Task: estimate the at 0 K, r2SCAN result for LiAlSn₂As₄ (Pc).
Answer: largest clamped Pockels coefficient r 4.00 pm/V, largest clamped n³r 132.1 pm/V and clamped n³r over the permittivity along the field in the best direction 10.42 pm/V